Simulation summary

We ran PBEsol on r2SCAN geometries on substitutional Ga on the Ta site in amorphous Ta$_{50}$N$_{32}$O$_{18}$ (mean over sites) (remark: not checked against measurements; a learned potential made the glass; only 2 sites gave a value; sites were chosen for an easy hop of the host's atom) and found that its E$_{bind}$ to an adjacent Ta vacancy (> 0 for attraction) is -0.03 eV and its E$_{a}$(vacancy hop) − E$_{a}$(Ta self-hop), from barrier difference minus vacancy binding is -0.91 eV.